| Crystal | Symmetry | Theory | Result |
|---|---|---|---|
| Cd2UF8 | I-42m | r2SCAN+U | net magnetization 0.14 T |
| YB | P4/mmm | r2SCAN meta-GGA | net magnetization 0.062 T; degree of spin polarisation at the Fermi energy -2 % |
| Ag2Ir2O7 | Fd-3m | r2SCAN meta-GGA | net magnetization 0.074 T; degree of spin polarisation at the Fermi energy 19 % |
| K2Cu2Br5 | Ima2 | r2SCAN+rVV10 | net magnetization 0.026 T; degree of spin polarisation at the Fermi energy -83 % |
| Na3La2CeS6 | C2/m | r2SCAN+rVV10 | net magnetization 0.039 T |
| K3EuGe3O8(OH)2 | Pnma | r2SCAN meta-GGA | net magnetization 0.24 T |
| Co2IrSi | F-43m | r2SCAN meta-GGA | net magnetization 0.79 T; degree of spin polarisation at the Fermi energy -33 % |
| Ce3Th2O9 | Cm | r2SCAN+U | net magnetization 0.11 T; degree of spin polarisation at the Fermi energy 100 % |
| NiPd12Cu6 | R-3 | r2SCAN meta-GGA | net magnetization 0.13 T; degree of spin polarisation at the Fermi energy -37 % |
| Fe2Pd2Pt | Immm | r2SCAN meta-GGA | net magnetization 1.25 T; degree of spin polarisation at the Fermi energy -57 % |
| Zr5Mn | P4/mmm | r2SCAN meta-GGA | net magnetization 0.30 T; degree of spin polarisation at the Fermi energy -24 % |
| Na2TlCaF8 | Pmmm | r2SCAN meta-GGA | net magnetization 0.074 T; degree of spin polarisation at the Fermi energy -100 % |